Computed values

PdY4Ge8 (Pmm2)
functional: r²SCAN
plasma frequency: 4.23 eV
rms Fermi velocity: 6.92 ×10⁵ m/s
resistivity times mean free path: 20.4 ×10⁻¹⁶ Ω m²
lowest plasma frequency: 1.82 eV
highest plasma frequency: 5.16 eV
resistivity times mean free path along best axis: 14.0 ×10⁻¹⁶ Ω m²

Pd6AgAu5 (P2/m)
functional: r²SCAN
plasma frequency: 5.91 eV
rms Fermi velocity: 6.91 ×10⁵ m/s
resistivity times mean free path: 10.8 ×10⁻¹⁶ Ω m²
lowest plasma frequency: 5.57 eV
highest plasma frequency: 6.28 eV
resistivity times mean free path along best axis: 9.27 ×10⁻¹⁶ Ω m²

Au2AgSiTe4 (I-42m)
functional: r²SCAN+rVV10
plasma frequency: 2.86 eV
rms Fermi velocity: 3.75 ×10⁵ m/s
resistivity times mean free path: 25.4 ×10⁻¹⁶ Ω m²
lowest plasma frequency: 2.72 eV
highest plasma frequency: 2.93 eV
resistivity times mean free path along best axis: 22.8 ×10⁻¹⁶ Ω m²

CuFeZr2 (P4/mmm)
functional: r²SCAN
plasma frequency: 4.93 eV
rms Fermi velocity: 4.39 ×10⁵ m/s
resistivity times mean free path: 9.86 ×10⁻¹⁶ Ω m²
lowest plasma frequency: 4.76 eV
highest plasma frequency: 5.25 eV
resistivity times mean free path along best axis: 8.50 ×10⁻¹⁶ Ω m²